DFT results

## Mg2Si3O8 (space group C2/m, No. 12)
rigid-ion Morse (force field) results
V/N: 10 A^3/atom

## In2BiTe (space group Cmcm), (001) surface, 9.2 Å film
r²SCAN results
WF: 4.3 eV